Simulation summary

compound & symmetry & case & method & remark & result \\
\hline
Al$_{2}$Ti$_{5}$C$_{3}$ MAX phase & - & neutral O interstitial defect, 40-atom cell & r²SCAN & - & density of states within about 0.4 eV of the Fermi energy 0.304 states/eV per atom \\
RhIrO4 & Cmmm & neutral O vacancy (next to 1 Ir and 2 Rh), 24-atom cell & revPBE & - & density of states within about 0.4 eV of the Fermi energy 0.556 states/eV per atom \\
Al$_{5}$W & P6$_{3}$22 & neutral Al vacancy (site 1 of 3), 36-atom cell & LDA & - & density of states within about 0.4 eV of the Fermi energy 0.268 states/eV per atom \\
NiMnCu$_{2}$As$_{2}$ & P2$_{1}$/m & - & GGA-PBE & - & density of states within about 0.4 eV of the Fermi energy 0.491 states/eV per atom; spin polarisation of the electronic states near the Fermi level 8.17 %; maximum site-projected spin moment 3.465 μB \\
Chevrel-phase SnMo$_{6}$S$_{8}$ & - & neutral S vacancy (3-fold site), 30-atom cell & GGA-PBE & doubtful: the average over energy may be far from the value at the Fermi level itself, and can even change the other way & density of states within about 0.4 eV of the Fermi energy 0.499 states/eV per atom \\
YRe2GeC & Cmcm & - & revPBE & - & density of states within about 0.4 eV of the Fermi energy 0.567 states/eV per atom \\
Al$_{3}$Mg$_{5}$ & Amm2 & - & PBE+D3(BJ) & - & density of states within about 0.4 eV of the Fermi energy 0.411 states/eV per atom \\
Ni$_{3}$V$_{13}$ & P4/mmm & neutral Ni vacancy (site 2 of 3), 32-atom cell & GGA-PBE & - & density of states within about 0.4 eV of the Fermi energy 1.222 states/eV per atom \\
ordered Sr$_{0.5}$Ca$_{0.5}$Al$_{2}$Si$_{2}$ & P2/m & In replacing Al (site 2 of 2), 25% In & WC & - & density of states within about 0.4 eV of the Fermi energy 0.145 states/eV per atom \\
NbTiBa$_{2}$O$_{6}$ & P4/mmm & Cl replacing O (next to 1 Nb and 1 Ti), 8.33% Cl & GGA-PBE & - & density of states within about 0.4 eV of the Fermi energy 0.282 states/eV per atom \\
Al$_{2}$NiRh & P4/mmm & neutral Ni-on-Rh antisite defect, 32-atom cell & r²SCAN & - & density of states within about 0.4 eV of the Fermi energy 0.419 states/eV per atom \\
Ga$_{3}$CuLa & I4mm & neutral Ga-on-Cu antisite defect, 25-atom cell & r²SCAN & - & density of states within about 0.4 eV of the Fermi energy 0.281 states/eV per atom \\
fluorite-type In$_{2}$Pt & - & Mg replacing In, 12.5% Mg & GGA-PBE & doubtful: the k-mesh, or the interpolation on it, may be too coarse & density of states within about 0.4 eV of the Fermi energy 0.354 states/eV per atom \\
CsCl-type ruthenium monosilicide & Pm$\bar{3}$m & neutral C interstitial defect, 32-atom cell & WC & doubtful & density of states within about 0.4 eV of the Fermi energy 0.279 states/eV per atom \\
PtPdTe$_{2}$ & R3m & - & optB88-vdW & - & density of states within about 0.4 eV of the Fermi energy 0.486 states/eV per atom \\
ordered Hf$_{0.5}$Ti$_{0.5}$N & P4/mmm & under +2% of biaxial strain in the (001) plane & GGA-PBEsol & - & density of states within about 0.4 eV of the Fermi energy 0.406 states/eV per atom \\